First-principles data

At the PET-OMat-S (machine-learned potential) level, W₂Co₃Al [Cmmm] (under biaxial strain of -3.6% in the (001) plane) shows an energy relative to the unstrained cell of 35.74 meV/atom and a mean in-plane stress, positive in tension of -11.70 GPa. According to GFN1-xTB (tight binding), B4N2PAs [R3m] (-1% uniaxial strain along [0001]) has an energy relative to the unstrained cell of 1.555 meV/atom and a uniaxial stress, positive in tension of -5.394 GPa. At the r2SCAN level, ordered Sc₀.₅In₀.₅N [Pmmn] (under uniaxial strain of -3% in the [001] direction, other dimensions fixed) shows an energy relative to the unstrained cell of 13.82 meV/atom and a uniaxial stress, positive in tension of -12.15 GPa. At the r2SCAN level, ordered Hg₀.₂Zn₀.₈Te [R3m] (uniaxially strained by +1.5% along [11̄00]) shows an energy relative to the unstrained cell of 1.226 meV/atom and a uniaxial stress, positive in tension of 0.881 GPa. At the MACE-MPA-0 (machine-learned potential) level, ordered Ga₀.₂₅Sc₀.₂₅In₀.₅N [Cm] ((100) plane strained biaxially by +2%, remaining dimensions unchanged) shows an energy relative to the unstrained cell of 11.45 meV/atom and a mean in-plane stress, positive in tension of 7.333 GPa. At the mBEEF level, delafossite silver indium oxide [R3̄m] (under uniaxial strain of -3% in the [112̄0] direction, other dimensions fixed) shows an energy relative to the unstrained cell of 8.492 meV/atom and a uniaxial stress, positive in tension of -5.486 GPa. At the LDA level, rhombohedral potassium niobate [R3m] (uniaxially strained by +4.5% along [112̄0]) shows an energy relative to the unstrained cell of 14.78 meV/atom and a uniaxial stress, positive in tension of 8.874 GPa. According to PBEsol, RbYS₂ [P6₃/mmc] (under biaxial strain of +2.25% in the (101̄0) plane) has an energy relative to the unstrained cell of 7.437 meV/atom and a mean in-plane stress, positive in tension of 1.944 GPa.